Simulation summary

When a (1 1 1)-oriented surface of Bi2Mg6N [Fm-3m, #225] (10.4 Å thick layer) is calculated with HSE06, the calculated lowest direct bandgap is 0.658 eV.
We ran BLYP on neutral V_Ir (site 1 of 2) in BaIr [P63/mmc, #194] (32-atom simulation cell, Ir-rich chemical potentials) (remark: doubtful: it includes the strain energy of another functional's geometry) and found that its defect formation enthalpy ΔHf is 1.86 eV.